DFT results

Sn2SSe3 [P3m1] / PBE+D3(BJ) / lattice parameter a 3.797 Å / c-axis length 11.92 Å / crystal density 5.651 g/cc / average distance from each atom to its closest neighbor 2.686 Å